DFT results

crystal; system; theory; remark; IS energy vs. isolated neutral passivated site + HCl(g) [eV]; transition-state energy E_TS referenced to the isolated neutral passivated dangling bond and HCl(g) [eV]; final-state energy relative to the isolated neutral passivated site and gas-phase HCl [eV]; ΔE of reaction, isolated reactants to isolated products [eV]
threefold-coordinated Si atom (O_3≡Si•) near the interface of SiO₂ on Si(001) (model 3); 3.6 Å into the amorphous SiO2 from interface 2, total charge 0, reaction: Si-H + HCl → Si-Cl + H2; r2SCAN+rVV10; "one path at one site in one model; not checked against measurements"; -0.33; 1.24; -0.85; -1.03